Q: What does GAM give for a sheet of InSbSe (Pm) (4 layers) (remark: doubtful)?
A: The electron affinity is 3.6 eV.

Q: What does MS1 give for the K2SCl4Br2(101) surface (I4/m) (17.0 Å thick layer)?
A: The electron affinity is 4.0 eV.

Task: estimate the DFT (LDA) result for a sheet of PbFI (P4/nmm) (2 layers).
Answer: electron affinity 4.7 eV

Q: What does DFT-PBEsol give for the scheelite CaWO4(101) surface (9.5 Å thick layer)?
A: The electron affinity is 1.9 eV.

Task: estimate the r2SCAN+SOC result for the SrPo(001) surface (Fm-3m) (10.1 Å thick layer).
Answer: electron affinity 2.4 eV

Task: estimate the DFT-r2SCAN result for the RuInO4(010) surface (P2/c) (11.4 Å thick layer) (remark: not the ground state).
Answer: electron affinity 5.3 eV

Task: estimate the DFT-PBEsol result for the Sc4OsCl4(001) surface (C2/c) (12.1 Å thick layer).
Answer: electron affinity 3.4 eV

Q: What does DFT (LDA) give for the (001) surface of Zr2N2O (C2/m) (12.2 Å film)?
A: The electron affinity is 3.8 eV.

Q: What does WC give for the Cd2Zn2S3Te(11-20) surface (R3m) (4.0 Å thick layer)?
A: The electron affinity is 3.2 eV.

Task: estimate the SOGGA result for the ScNbCo2Sb2(100) surface (Pmn2_1) (10.5 Å thick layer).
Answer: electron affinity 4.0 eV

Q: What does DFT-PBEsol give for a slab cut parallel to the (11-20) plane of Rb2K2BeAs2 (≈8-Å-thick layer with the outermost Be substituted by Zn, indices in the ordered crystal's lattice basis)?
A: The electron affinity is 2.5 eV.

Task: estimate the rSCAN result for an atomically thin sheet of SnSeS.
Answer: electron affinity 5.4 eV

Task: estimate the DFT-r2SCAN result for the Ba2YO3F(100) surface (P4/nmm) (10.8 Å thick layer).
Answer: electron affinity 0.7 eV

Q: What does HSE06@PBE give for the BZrN2Cl(100) surface (I-4m2) (7.8 Å thick layer)?
A: The electron affinity is 3.3 eV.

Q: What does PBEsol+D3(BJ) give for the HgZnSe2(100) surface (Pna2_1) (14.3 Å thick layer)?
A: The electron affinity is 4.8 eV.

Task: estimate the DFT-PBEsol result for the IrSbTe(001) surface (P2_13) (12.8 Å thick layer).
Answer: electron affinity 4.5 eV

Task: estimate the HISS result for the Cs2TlVSe4(001) surface (I-42m) (11.5 Å thick layer).
Answer: electron affinity 3.5 eV

Task: estimate the r2SCAN+D4 result for an atomically thin sheet of CuF3 (C2/m) (1-layer-thick film).
Answer: electron affinity 8.4 eV

Task: estimate the DFT-PBEsol result for the Al5As2Sb3(010) surface (Cm) (8.4 Å thick layer).
Answer: electron affinity 4.3 eV

Task: estimate the N12-SX result for the Mg4VO5(001) surface (I4/m) (8.5 Å thick layer) (remark: not the ground state).
Answer: electron affinity 1.2 eV

Q: What does r2SCAN+D3(BJ)-ATM give for the InAl4P5(100) surface (I-4) (8.8 Å thick layer)?
A: The electron affinity is 5.0 eV.

Task: estimate the DFT (LDA) result for a sheet of YZnPS.
Answer: electron affinity 5.4 eV

Q: What does HISS give for the (010) surface of Cs2Se (Fdd2) (19.2 Å film)?
A: The electron affinity is 0.6 eV.

Task: estimate the DFT-HSE06 result for the (11-20) surface of BaHfP2 (R-3m) (3.9 Å film).
Answer: electron affinity 2.4 eV

Task: estimate the DFT-r2SCAN result for the InGa4Sb5(100) surface (I-4) (19.6 Å thick layer).
Answer: electron affinity 4.0 eV

Q: What does HSE06+D3 give for an atomically thin sheet of ScBr3 (R-3) (N = 4 layers) (remark: doubtful: the cell may not be fully relaxed)?
A: The electron affinity is 3.7 eV.

Task: estimate the DFT-HSE06 result for the Ca2SnTe3(11-20) surface (P-3m1) (4.5 Å thick layer).
Answer: electron affinity 2.5 eV

Q: What does DFT-HSE06 give for the AgHS(110) surface (Ama2) (10.8 Å thick layer)?
A: The electron affinity is 3.4 eV.

Task: estimate the r2SCAN+SOC result for the m-HfO2(100) surface (10.0 Å thick layer).
Answer: electron affinity 3.3 eV
Experimentally, HfO2 (phase not stated) has an electron affinity of 2.5 eV.

Task: estimate the DFT (LDA) result for the CaF2(311) surface (Fm-3m) (9.8 Å thick layer).
Answer: electron affinity 1.9 eV

Task: estimate the PBEsol+D3(BJ) result for the MgCd2STe2(010) surface (Cm) (8.8 Å thick layer).
Answer: electron affinity 3.6 eV

Q: What does rVV10 give for a sheet of AsS2 (C2) (2 layers) (remark: doubtful: the cells may differ in a second way, such as a distortion that only some of them made, so their differences needn't come from the stated change)?
A: The electron affinity is 3.9 eV.